DFT results

The (110) surface plane of Hf₃TaRh₂ (P4/mmm) (9.2 Å film) was studied in r2SCAN+SOC, where its work function Φ equals 4.17 eV.
Within HSE, the (101) surface plane of Rh₃BSn (P4/mbm) (10.2 Å film) (remark: doubtful: it includes the strain energy of another functional's geometry) is found to have a surface energy σ of 2.10 J/m2.
Within HSE, a neutral Ni vacancy in RhCo5Ni2 (Pmmn) (32-atom cell, from the pure elements) (remark: doubtful: it includes the strain energy of another functional's geometry) is found to have an E_f of 0.68 eV.
Cr_{W} in a sheet of WMo₂S₆ (1 in 4) was studied in HSE, where its EA equals 4.40 eV.
A neutral H interstitial in Zr6ZnSb2 (P31m) (27-atom cell, from the pure elements) was studied in optPBE-vdW (remark: doubtful: it includes the strain energy of another functional's geometry), where its E_f equals -0.70 eV.
Within GGA-PBEsol, the (010) surface of Pd2SnP (Pnma) (9.2 Å film) is found to have an electronic density of states near the Fermi level (within about 0.2 eV) of 0.515 states/eV per atom.
The (010) surface plane of Zr₄BTe₄ (C2/m) (5.6 Å film) was studied in r²SCAN, where its electronic density of states near the Fermi level (within about 0.2 eV) equals 0.361 states/eV per atom.
Within r2SCAN+D3(BJ)-ATM+SOC, Cl_{S} in a sheet of YSI (1 in 12) (remark: doubtful: it includes the strain energy of another functional's geometry) is found to have a substitution energy of 1.08 eV.
Sr₂Ta₂O₇ (C2/m) was studied in GGA-PBEsol, where its bulk modulus B equals 89 GPa.
Br substituting for O (site 1 of 2) in NiB2O4 (C2/c) (6.25% Br) was studied in optB86b-vdW (remark: not the ground state), where its total magnetic moment per cell equals 7 μ_B and its max. atomic spin moment ms equals 1.581 μ_B.
Within r²SCAN, neutral Ga_{Mn} (site 1 of 2) in InMn₂GaO₆ (R3) (40-atom cell, from the pure elements) is found to have an E_f of 0.36 eV.
Be_{Pt} in L12 TiPt₃ (Pm3̄m) (1 in 24) was studied in LDA (remark: doubtful: it includes the strain energy of another functional's geometry), where its substitution energy equals 1.04 eV.
Within HSE, the (100) surface plane of Rb₂NbO₃F (I4mm) (4.0 Å film) is found to have an IP of 5.39 eV.
Within r²SCAN, AgCuCdSiSe4 (I-4) is found to have a length of lattice vector a of 5.834 Å and a c-axis length of 11.26 Å.
A sheet of FeC₆Sn₂N₆ (P3̄) (2 layers) was studied in HSE06+D3 (remark: doubtful: the cell isn't fully relaxed), where its IP equals 6.37 eV.
Fe_{W} in V₂W (Fd3̄m) (25% Fe) was studied in TM, where its electronic density of states near the Fermi level (within about 0.4 eV) equals 0.785 states/eV per atom, its spin polarization near EF equals 23.09 %, its total magnetic moment per cell equals 2.945 μ_B and its max. atomic spin moment ms equals 2.533 μ_B.
Within GGA-PBEsol, the (100) surface plane of CsAsF₄ (C2) (19.0 Å film) is found to have an EA of 2.22 eV.
TiIrO4 (Pmn21) was studied in GGA-PBEsol, where its formation energy per atom equals -1.96 eV/atom.
Within r2SCAN+rVV10, Na_{Hf} in HfTe₃ (P2₁/m) (1 in 8) is found to have a length of lattice vector a of 5.920 Å, a unit cell dimension b of 3.896 Å, a c-axis length of 10.39 Å, an average nearest-neighbor distance at the 8-coordinate dopant site of 3.186 Å and a change in average atomic volume of 2.287 %.
Within r²SCAN, Cs_{K} (site 2 of 2) in K₂Li₄AsSb (Pmm2) (1 in 8) is found to have a length of lattice vector a of 4.614 Å, a unit cell dimension b of 6.938 Å, a c-axis length of 6.518 Å, an average nearest-neighbor distance at the 12-coordinate dopant site of 3.704 Å and a change in average atomic volume of 2.478 %.
Cd substituting for Mo in A15 Mo3Si (Pm-3n) (1 in 24) was studied in r²SCAN (remark: doubtful: the average over energy may be far from the value at the Fermi level itself, and can even change the other way), where its electronic density of states near the Fermi level (within about 0.4 eV) equals 0.492 states/eV per atom.
ScZr₄In₅ (P4/mmm) was studied in LDA (remark: doubtful: it includes the strain energy of another functional's geometry), where its formation energy per atom equals -0.43 eV/atom.
Within GGA-PBEsol, the (101̄0) surface plane of UNi₂ (P6₃/mmc) (4.2 Å film) is found to have an average nearest-neighbour interatomic distance of 2.518 Å, a z_max − z_min of the slab's atomic positions of 2.738 Å and a minimum distance between any two atoms of 2.373 Å.
Within r²SCAN, a (100) film of YNi2Sb2 (about 9 Å thick (on the ordered crystal's own axes)) is found to have a work function Φ of 4.23 eV.
Within r2SCAN+rVV10, a sheet of GaSnTe (R3̄m) (2 layers) is found to have an electronic density of states near the Fermi level (within about 0.2 eV) of 0.058 states/eV per atom.
ZrFeSb (P6₃mc) was studied in HSE, where its calculated band gap Eg equals 0.00 eV.
The (010) surface plane of TiRu₃Al₂ (Cmmm) (6.3 Å film) was studied in HSE (remark: doubtful: it includes the strain energy of another functional's geometry), where its surface energy σ equals 2.32 J/m2.
Neutral Vac_{Al} (next to 6 Al and 6 Ti) in Ti₅NbAl₂C₄ (P3m1) (48-atom cell) was studied in GGA-PBEsol, where its electronic density of states near the Fermi level (within about 0.4 eV) equals 0.410 states/eV per atom.
Br_{O} (next to 2 Sc and 1 Ta) in wolframite-type ScTaO₄ (1 in 16) was studied in vdW-DF2, where its calculated widest band gap in the vicinity of the Fermi level equals 2.643 eV and its calculated HOMO-LUMO gap equals 0.372 eV.
The (11-20) surface of Ag2PdSn (P-6m2) (9.0 Å film) was studied in HLE17, where its work function Φ equals 4.69 eV.
Pb substituting for Sb in CeSb (Fm-3m) (1 in 16) was studied in rMS-RPBEl, where its max. atomic spin moment ms equals 0.803 μ_B.
A neutral Al-on-Zr antisite in ZrIrCuAl (F-43m) (32-atom cell) was studied in GGA-PBEsol, where its electronic density of states near the Fermi level (within about 0.4 eV) equals 0.551 states/eV per atom.